Computed values

| Crystal | Space group | Case | Method | Remark | Result |
|---|---|---|---|---|---|
| WB | C2/c, No. 15 | selenium substituting for boron, 1/14 substitution | r²SCAN | - | mean density of states in a window of roughly ±0.4 eV centred on E$_F$ 0.361 states/eV per atom |
| TaB$_2$ | P$\bar{3}$m1, No. 164 | nickel substituting for tantalum, 1/18 substitution | HSE06 | doubtful: it includes the strain energy of another functional's geometry | energy of substitution 1.00 eV |
| (110)-oriented FePt$_4$ surface | I4/m, No. 87 | film 4.3 angstroms in thickness | GGA-PBEsol | - | work function φ 5.61 eV |
| ScNi$_5$Al$_4$ | P4/mmm, No. 123 | copper substituting for nickel (14-fold site), 1/20 substitution | HSE06 | - | energy of substitution 0.91 eV |
| (110)-oriented ordered PdIn$_{0.5}$Al$_{0.5}$ surface | P4/mmm, No. 123 | film 8.6 angstroms in thickness | r2SCAN+SOC | - | work function φ 4.65 eV |
| Ca3Pd2 | P4/mbm | (100) surface, 15.4 Å film | GGA-PBEsol | - | work function φ 3.04 eV |
| (100)-oriented Pd$_8$Cu$_2$In surface | C2/m, No. 12 | film 6.6 angstroms in thickness | GGA-PBEsol | - | work function φ 4.92 eV |
| Pt2Si | I4/mmm | Ag substituting for Si, 1 in 8 | r²SCAN | doubtful | energy of substitution 3.16 eV |